First-principles data

Al2S2Te (C2/m) by SevenNet-l3i5+D3(BJ) (machine-learned potential) → volume 23.4 Å³/atom
NiSb2Tb (100) (P4/nmm), thickness t = 8.6 Å by HSE06 → magnetic moment 1.64 μB/atom
AlNaSe2 (010) (C2/c), thickness t = 13.2 Å by SCAN → ionization potential 6.21 eV
N2Zr3 (C2/m) by HSE06 → density of states within about 0.4 eV of the Fermi level 0.326 states/eV per atom
Al3Ru2 (101) (I4/mmm), thickness t = 6.0 Å by PBEsol → work function 4.09 eV
Al2InTi3 (101) (P4/mmm), thickness t = 8.4 Å by PET-MAD-S 1.6 (machine-learned potential) → surface energy 1.92 J/m2
Au2Sc2Zn3, film with its surfaces parallel to the (100) planes, thickness: approx. 9 Å, indexing: ordered cell by HISS → work function 3.70 eV
Si2CGe (C2), (100) surface, 12.0 Å film by HSE06 → ionization potential 5.28 eV
CGaMo2 MAX phase (10-10), thickness t = 7.9 Å by PBEsol → surface energy 2.85 J/m2
triiron tetraoxide (Fe3O4) (I4_1/amd), osmium atom occupying an iron lattice site (6-fold site), 1-in-12 replacement by r2SCAN+rVV10 (remark: doubtful: it includes the strain energy of another functional's geometry) → substitution energy 2.48 eV
Al2BaPt (11-20) (R3m), thickness t = 10.9 Å by r2SCAN → mean distance to the nearest neighbour 2.697 Å, distance between the film's outermost nuclei 10.04 Å, shortest distance between two atoms 2.452 Å
Zr5Zn (P4/mmm), (110) surface, 6.7 Å film by r2SCAN → density of states within about 0.2 eV of the Fermi level 1.359 states/eV per atom
FeIrCo4 (Pmmm), (110) surface, 4.1 Å film by HSE06 (remark: not the ground state) → density of states within about 0.2 eV of the Fermi level 0.289 states/eV per atom, spin polarisation near the Fermi level -39.74 %, largest spin moment on one atom 3.305 μB
Cd4Se3Te (Pm) by r2SCAN → lattice constant a 7.204 Å, lattice constant b 4.416 Å, lattice constant c 7.639 Å
MoSi3Ti4 (Cmmm) by r2SCAN → lattice constant a 5.640 Å, lattice constant b 11.63 Å, lattice constant c 3.594 Å
LaMgPd4Sc2 (11-20) (R-3m), thickness t = 9.1 Å by HSE06 → calculated band gap 0.00 eV